PBEsol predicts that Ag3Cu2Cl5 in C2/m (-3% biaxial strain parallel to (010)) (remark: doubtful) has a mean in-plane normal stress in the tension-positive convention of -1.310 GPa.
r²SCAN gives ordered In0.75Ga0.25N in Cm (Cm chemical order, 46% hetero-pairs) an energy difference ΔE with respect to the Cm arrangement having 42% dissimilar-atom pairs of -13.20 meV/atom.
PBE gives KZnLaH6 in P3m1 a volume of 11.5 Å³ per atom.
PBEsol predicts that ZnTe in P63/mmc (on the lattice of MnTe) has a near-Fermi-level density of states (DOS, window half-width ≈ 0.2 eV) of 0.282 states/eV per atom and a mean carrier speed at the Fermi energy of 5.139 10⁵ m/s.
SevenNet-l3i5 (machine-learned potential) gives Mn3Fe9Co4 in Pmmm (under uniaxial strain of +1.5% in the [001] direction, other dimensions fixed) an E(ε) − E(0) of 1.494 meV/atom and a longitudinal stress in uniaxial tension (+) or compression (−) of 2.819 GPa.
SevenNet-l3i5+D3(BJ) (machine-learned potential) gives ordered Cd0.5Zn0.5O in R3m (+1% biaxial strain parallel to (11-20)) a volume of 14.4 Å³ per atom.
rev-vdW-DF2 gives Sr3Co2Se5Cl2 in I4/mmm a near-Fermi-level density of states (DOS, window half-width ≈ 0.4 eV) of 0.581 states/eV per atom.
WC gives Zn3TlPAs2 in P-6m2 (+1% biaxial strain parallel to (0001)) a calculated Eg of 0.00 eV.
PBE gives MgCd5O6 in Cm a volume of 16.2 Å³ per atom.
PET-MAD-S 1.6 (machine-learned potential) predicts that BaHgF4 in R-3m has a volume of 17.0 Å³ per atom.
PBE predicts that Li2ScTaIr4 in R-3m has a mass per unit volume of 14.18 g/cm3, a nearest-neighbor distance averaged over all atoms of 2.643 Å, a length of lattice vector a of 4.378 Å and a mean first-shell distance ⟨R⟩ for the Ir site of 2.783 Å.
HSE06@PBE gives ordered Mg0.5Zn0.5O in R3m ((0001)-plane biaxial strain: +1.6%, cell clamped out of plane) a calculated Eg of 3.24 eV. In the lab, Mg0.5Zn0.5O (alloy) shows a band gap of 4.5 eV (film, metastable solid solution).